[DFT (r2SCAN)] (001) plutonium monosilicide surface (#62), PuSi termination above PuSi: work function = 3.5 eV
[DFT (r2SCAN)] (001) Sr2MgRhO6 surface (#87), MgRhO4 termination above Sr2O2: work function = 5.5 eV